Calculated properties

According to r²SCAN, substitutional nitrogen on the oxygen site (site 2 of 2) in MoO6TaV2 (P1) (1 in 18) (remark: doubtful) has a substitution energy of 2.6 eV.

According to r²SCAN, the (100) facet of NbTe4 (P4/mcc) (19.5 Å film) has a work function of 4.8 eV.